DFT results

According to HSE06, the Cu_Si defect in silicon-I (charge +1, spin 1, about C3v symmetry, nucleus: Cu with 4 Si at 2.35 to 2.42 Å, part of the defect and with the most spin) (remark: not checked against measurements; the ground state is unsure; rough, as it's sensitive to the k-mesh) has a ⁶³Cu quadrupole coupling constant CQ of -31.6 MHz and an asymmetry parameter η of 0.00. According to PBEsol on HSE06 geometries, the Cu_Ti defect in rutile titanium dioxide (charge 0, spin 3/2, about C1 symmetry, nucleus: Cu with 6 O at 1.96 to 1.99 Å, part of the defect and with the most spin) (remark: not checked against measurements; a lower, rearranged state exists) has a ⁶³Cu quadrupole coupling constant CQ of -16.9 MHz.